First-principles data

| formula | system | method | remark | ΔEel for the reaction [eV] | Gibbs reaction energy at 200 °C, all gases at 1 bar each [eV] | Gibbs reaction energy at 300 °C, all gases at 1 bar each [eV] | Gibbs reaction energy at 400 °C, all gases at 1 bar each [eV] |
|---|---|---|---|---|---|---|---|
| the reaction TiBr4(g) + 13/2 [Al(CH3)2Cl]2(g) + 13/2 H2(g) → Al3Ti(s) + 26/3 Al(CH3)3(g) + 4/3 AlBr3(g) + 13 HCl(g) | - | RPBE//rev-vdW-DF2 | this method missed its lab check, putting depositions too far uphill | 20.38 | 12.77 | 11.29 | 9.84 |
| the reaction 5/2 [Al(N(CH3)2)3]2(g) + TaCl5(g) → Ta(s) + 5 Al(N(CH3)2)2Cl(g) + 5 CH3NCH2(g) + 5/2 H2(g) | - | RPBE//rev-vdW-DF2 | this method missed its lab check, putting depositions too far uphill | 6.16 | -2.31 | -3.86 | -5.40 |
| reaction 2 Ru(chd)(CO)3(g) + 3 SiH2I2(g) → Ru2Si3(s) + 2 chd(g) + 6 CO(g) + 3 H2(g) + 3 I2(g) | chd: 1,3-cyclohexadiene | RPBE//rev-vdW-DF2 | this method missed its lab check, putting depositions too far uphill | 5.77 | -0.31 | -1.46 | -2.60 |
| reaction Co(acac)3(g) + AlH(CH3)2(g) → CoAl(s) + 11/5 CH2CCHCCH(g) + 6 CO(g) + 48/5 H2(g) | acac: acetylacetonate | rev-vdW-DF2 | this method missed its lab check, putting depositions too far uphill | 18.14 | 4.89 | 2.64 | 0.38 |
| the reaction Ir(Me-amd)(CO)2(g) + 1/2 O3(g) → Ir(s) + CH3NC(CH3)NCH2(g) + 2 CO(g) + 1/2 O2(g) + 1/2 H2O(g) | Me-amd: N,N'-dimethylacetamidinate | rev-vdW-DF2 | this method missed its lab check, putting depositions too far uphill | 0.69 | -1.19 | -1.54 | -1.89 |
| reaction MoH2Cp2(g) + 5 SiH2Cl2(g) → MoSi2(s) + 3 SiCl2(g) + 5 C2H2(g) + 4 H2(g) + 4 HCl(g) | - | r2SCAN+rVV10//rev-vdW-DF2 | this method missed its lab check, putting depositions too far uphill | 18.11 | 10.33 | 8.88 | 7.42 |
| reaction Rh(C2H4)2Cp(g) + AlCl3(g) + 2 H2(g) → RhAl(s) + CpH(g) + 2 C2H4(g) + 3 HCl(g) | - | rev-vdW-DF2 | this method missed its lab check, putting depositions too far uphill | 1.18 | -0.34 | -0.65 | -0.95 |
| reaction Ni(iPr-dad)2(g) + SiHCl3(g) + H2(g) → NiSi(s) + 2 CH3C(CH2)NH2(g) + 2 CH2CNH(g) + 3 C2H4(g) + 3 HCl(g) | iPr-dad: 1,4-diisopropyl-1,4-diazabutadiene | optB88-vdW//rev-vdW-DF2 | this method missed its lab check, putting depositions too far uphill | 7.90 | 1.48 | 0.26 | -0.95 |
| reaction TiBr4(g) + 4/3 Si3H8(g) → TiSi2(s) + 2 SiBr2(g) + 16/3 H2(g) | - | r2SCAN+rVV10//rev-vdW-DF2 | this method missed its lab check, putting depositions too far uphill | 3.00 | 0.05 | -0.50 | -1.05 |
| reaction Co(tmeda)Cl2(g) + 6 SiH3Cl(g) → CoSi2(s) + tmeda(g) + 4 SiCl2(g) + 9 H2(g) | tmeda: tetramethylethylenediamine | rev-vdW-DF2 | this method missed its lab check, putting depositions too far uphill | 2.54 | -2.03 | -2.86 | -3.71 |
| reaction 13/4 IrSi(s) + [IrCl3]2(g) → 7/4 Ir3Si(s) + 3/2 SiCl4(g) | - | RPBE//rev-vdW-DF2 | this method missed its lab check, putting depositions too far uphill | -6.01 | -6.16 | -6.19 | -6.21 |
| reaction 3 MoO2Br2(g) + 4 H2(g) → Mo(s) + 2 MoOBr3(g) + 4 H2O(g) | - | RPBE//rev-vdW-DF2 | this method missed its lab check, putting depositions too far uphill | 0.80 | 1.63 | 1.66 | 1.69 |
| reaction WF6(g) + 5 SiH3N(CH3)2(g) → WSi2(s) + 5 HN(CH3)2(g) + 3 SiF2(g) + 5 H2(g), per WF6 consumed | - | RPBE//rev-vdW-DF2 | this method missed its lab check, putting depositions too far uphill | -0.80 | -5.12 | -6.02 | -6.90 |
| the reaction 7 CoSi(s) + Co(acac)3(g) → 4 Co2Si(s) + 3 SiO2(s) + 39/4 C(s) + 21/4 CH4(g) | acac: acetylacetonate | optB88-vdW//rev-vdW-DF2 | this method missed its lab check, putting depositions too far uphill | -16.03 | -18.34 | -18.74 | -19.13 |
| the reaction Ru(acac)3(g) + 9 Zn(C2H5)2(g) → Ru(s) + 9 Zn(g) + 45/2 C2H4(g) + 6 CO(g) + 21/2 H2(g) | acac: acetylacetonate | RPBE//rev-vdW-DF2 | this method missed its lab check, putting depositions too far uphill | 23.54 | -4.31 | -9.36 | -14.38 |
| reaction Rh(C2H4)2Cp(g) + 25/2 N2O(g) → Rh(s) + 2 C2H4(g) + 5 CO2(g) + 25/2 N2(g) + 5/2 H2O(g) | - | rev-vdW-DF2 | this method missed its lab check, putting depositions too far uphill | -29.55 | -36.27 | -37.54 | -38.84 |
| reaction NiCp(NO)(g) + 7/2 SiH2I2(g) → NiSi2(s) + CpH(g) + 3/2 SiI2(g) + 1/2 N2(g) + H2O(g) + 4 HI(g) | - | r2SCAN+rVV10//rev-vdW-DF2 | this method missed its lab check, putting depositions too far uphill | 1.12 | -1.16 | -1.62 | -2.08 |
| the reaction 6 Al(CH3)3(g) + 1/2 [ScI3]2(g) → Al3Sc(s) + 3 AlI(g) + 18 CH3(g) | - | r2SCAN+rVV10//rev-vdW-DF2 | this method missed its lab check, putting depositions too far uphill | 35.04 | 24.16 | 22.24 | 20.34 |
| reaction IrH(PF3)4(g) + Al(CH3)3(g) → IrAl(s) + 4 PF3(g) + C2H6(g) + CH4(g) | - | optB88-vdW//rev-vdW-DF2 | this method missed its lab check, putting depositions too far uphill | -1.03 | -3.68 | -4.21 | -4.72 |
| reaction 4 CuAl2(s) + AlH3(N(CH3)3)(g) → Al4C3(s) + 4 CuAl(s) + AlN(s) + 6 H2(g) | - | RPBE//rev-vdW-DF2 | this method missed its lab check, putting depositions too far uphill | -1.53 | -4.92 | -5.40 | -5.91 |
| reaction 3 Al(CH3CH(CH2)CH3)3(g) + 1/2 [Cu(iPr-amd)]2(g) → CuAl2(s) + Al(CH3CH(CH2)CH3)2(iPr-amd)(g) + 7 CH3C(CH2)CH3(g) + 7/2 H2(g) | iPr-amd: N,N'-diisopropylacetamidinate | rev-vdW-DF2 | this method missed its lab check, putting depositions too far uphill | 2.27 | -4.30 | -5.46 | -6.63 |
| reaction CH3CH2I(g) → C(s) + CH4(g) + HI(g) | - | rev-vdW-DF2 | not checked against measurements | -0.24 | -0.93 | -1.03 | -1.14 |
| reaction 31 Mo(s) + Mo(PhEt)2(g) → 16 Mo2C(s) + 10 H2(g) | PhEt: ethylbenzene | rev-vdW-DF2 | this method missed its lab check, putting depositions too far uphill | -8.81 | -16.41 | -17.45 | -18.54 |
| the reaction TaF5(g) + 13/2 SiH3Cl(g) → TaSi2(s) + 5/4 SiF4(g) + 13/4 SiH2Cl2(g) + 13/2 H2(g) | - | r2SCAN+rVV10//rev-vdW-DF2 | this method missed its lab check, putting depositions too far uphill | -3.38 | -4.90 | -5.19 | -5.48 |
| reaction 3 Mo(C6H6)2(g) + SiH3N(CH3)2(g) → Mo3Si(s) + 6 C6H6(g) + CH3NCH2(g) + 2 H2(g) | - | optB88-vdW//rev-vdW-DF2 | this method missed its lab check, putting depositions too far uphill | -4.51 | -8.18 | -8.89 | -9.61 |
| reaction 3 Ir(CH2CHCH2)3(g) + 5/3 Si3H8(g) → Ir3Si5(s) + 9 CH3CHCH2(g) + 13/6 H2(g) | - | RPBE//rev-vdW-DF2 | this method missed its lab check, putting depositions too far uphill | -13.09 | -17.47 | -18.45 | -19.42 |
| reaction 3 RhCl(PF3)2(g) + 11/6 Si3H8(g) → Rh3Si4(s) + 6 PF3(g) + 3/2 SiCl2(g) + 22/3 H2(g) | - | r2SCAN+rVV10//rev-vdW-DF2 | this method missed its lab check, putting depositions too far uphill | -5.03 | -11.33 | -12.49 | -13.64 |
| the reaction 9 CoSi2(s) + CoCp(CO)2(g) → 10 CoSi(s) + SiO2(s) + 7 SiC(s) + 5/2 H2(g) | - | RPBE//rev-vdW-DF2 | this method missed its lab check, putting depositions too far uphill | -6.83 | -7.10 | -7.07 | -7.01 |
| reaction RuCp2(g) + AlH3(N(CH3)3)(g) → RuAl(s) + 2 CpH(g) + N(CH3)3(g) + 1/2 H2(g) | - | RPBE//rev-vdW-DF2 | this method missed its lab check, putting depositions too far uphill | -1.47 | -2.53 | -2.77 | -2.99 |
| the reaction TiSi2(s) + SiCl4(g) → 3 Si(s) + TiCl4(g) | - | RPBE//rev-vdW-DF2 | this method missed its lab check, putting depositions too far uphill | -0.36 | -0.43 | -0.45 | -0.47 |
| reaction HCHO(g) → 1/2 CO2(g) + 1/2 CH4(g) | - | RPBE//rev-vdW-DF2 | not checked against measurements | -1.36 | -1.22 | -1.21 | -1.19 |
| reaction Ta(CH3O)5(g) + 3 Al(CH3)3(g) → Al3Ta(s) + 3/2 CH3OH(g) + 7/2 CO(g) + 9 CH4(g) | - | RPBE//rev-vdW-DF2 | this method missed its lab check, putting depositions too far uphill | 0.63 | -5.11 | -6.22 | -7.30 |